Simulation summary

Q: What does r2SCAN+D3(BJ) give for Al2Ga3N2P3(100) in I-4m2, no. 119 (7.2 Å film) (remark: doubtful: the cells may differ in a second way, such as a distortion that only some of them made, so their differences needn't come from the stated change)?
A: The calculated bandgap energy is 0.85 eV.

Q: What does GW (G₀W₀@r2SCAN) give for Al2InN3 in Cc, no. 9?
A: The calculated bandgap energy is 3.43 eV.

Task: estimate the GW (G₀W₀@HSE06) result for B3AlNAs3 in Amm2, no. 38.
Answer: calculated bandgap energy 1.01 eV

Q: What does hybrid DFT (HSE06) give for Ir2Ba2BGe2(010) in C2/m, no. 12 (6.4 Å film)?
A: The calculated bandgap energy is 0.00 eV.

Q: What does DFT (r2SCAN) give for Cu5ZrSc4(101) in P4/mmm, no. 123 (12.6 Å film)?
A: The calculated bandgap energy is 0.00 eV.

Q: What does DFT (LDA) give for FeSrN2 in Cmce, no. 64?
A: The calculated bandgap energy is 0.00 eV.

Task: estimate the hybrid DFT (HSE06) result for the (100) surface of Co3Ga2Ge2 in Immm (5.8 Å film).
Answer: calculated bandgap energy 0.00 eV

Q: What does GW (G₀W₀@r2SCAN) give for a two-dimensional (2D) nanosheet of Sb4STe5 in Cm, no. 8 (1 layer)?
A: The calculated bandgap energy is 1.21 eV.

Task: estimate the HISS result for HfTa3Sb4 in R3.
Answer: calculated bandgap energy 0.00 eV

Task: estimate the hybrid DFT (HSE06) result for PtTl2Cl6(111) in Fm-3m, no. 225 (16.8 Å film).
Answer: calculated bandgap energy 3.08 eV

Task: estimate the HSE03+SOC result for GaRh2Ta(110) in P4/mmm, no. 123 (8.1 Å film).
Answer: calculated bandgap energy 0.00 eV

Task: estimate the OFR2 result for Ir2TiScLa in I-4m2, no. 119.
Answer: calculated bandgap energy 0.00 eV

Q: What does DFT (r2SCAN) give for Zr2MgAs2(100) in P4/mbm, no. 127 (14.6 Å film)?
A: The calculated bandgap energy is 0.00 eV.

Q: What does hybrid DFT (HSE06) give for PdPtCa2(110) in Fm-3m, no. 225 (4.9 Å film)?
A: The calculated bandgap energy is 0.00 eV.

Q: What does DFT (r2SCAN) give for Sc5SiS5(100) in C2/m, no. 12 (11.0 Å film)?
A: The calculated bandgap energy is 0.00 eV.

Q: What does hybrid DFT (HSE06) give for SnPbZn2Rb4 in Amm2, no. 38?
A: The calculated bandgap energy is 0.78 eV.